compound	symmetry	system	method	remark	energy relative to the Pm order with 54% unlike pairs [meV/atom]
Hf4Se5S3	No. 6	ordered Pm structure with 46% unlike-atom pairs	optB86b-vdW	doubtful: it includes the strain energy of another functional's geometry	-0.936